Simulation summary

barium strontium lead telluride BaSrPb<sub>2</sub>Te<sub>4</sub> [P2/m, #10] by HSE06 hybrid DFT -> formation energy -1.20 eV/atom
CsHTe [P2<sub>1</sub>/m, #11] by vdW-DF2 -> formation energy -0.61 eV/atom
Hg<sub>3</sub>MgS<sub>2</sub>Se<sub>2</sub> [R3m, #160] by DFT (PBEsol) -> formation energy -0.36 eV/atom
intermetallic EuNi [Cmcm, #63] by PET-OMat-S (machine-learned potential) -> formation energy -0.20 eV/atom
AsInLaSe<sub>4</sub>Tl [P2/m, #10] by HSE06 hybrid DFT (remark: doubtful: it includes the strain energy of another functional's geometry) -> formation energy -0.81 eV/atom
FN<sub>2</sub>Na<sub>2</sub> [C2/m, #12] by PET-MAD-S 1.6 (machine-learned potential) -> formation energy -1.23 eV/atom
GeNi<sub>3</sub>Ru<sub>3</sub>Si<sub>5</sub> [P4mm, #99] by r²SCAN-L -> formation energy -0.31 eV/atom
intermetallic TiPtIn [P-62m, #189] by r2SCAN meta-GGA (remark: doubtful: it includes the strain energy of another functional's geometry) -> formation energy -0.68 eV/atom
cesium iron selenide Cs<sub>3</sub>FeSe<sub>4</sub> [I4/mmm, #139] by HSE06 hybrid DFT (remark: not the ground state) -> formation energy -0.75 eV/atom
Cd3Y3AgCuZn [P-6] by SCAN (remark: doubtful: it includes the strain energy of another functional's geometry) -> formation energy -0.44 eV/atom
BeCd<sub>3</sub>Se<sub>2</sub>Te<sub>2</sub> [Pmm2, #25] by DFT (PBEsol) -> formation energy -0.43 eV/atom
ordered Mg<sub>0.25</sub>Zn<sub>0.75</sub>S [P3m1, #156] by PET-OMat-S (machine-learned potential) -> formation energy -0.96 eV/atom
aluminum gallium tin oxide AlGa<sub>3</sub>Sn<sub>4</sub>O<sub>14</sub> [P1, #1] by SevenNet-0 (machine-learned potential) -> formation energy -1.79 eV/atom
PbSn2ZnTe4 [P2/m] by HSE06 hybrid DFT (remark: doubtful: it includes the strain energy of another functional's geometry) -> formation energy -0.28 eV/atom
Pb3SnSe2Te2 [P4/mmm] by PET-OMat-S (machine-learned potential) -> formation energy -0.43 eV/atom
intermetallic NiAg<sub>4</sub>Al<sub>5</sub> [P3m1, #156] by r²SCAN+rVV10 (remark: doubtful: it includes the strain energy of another functional's geometry) -> formation energy -0.09 eV/atom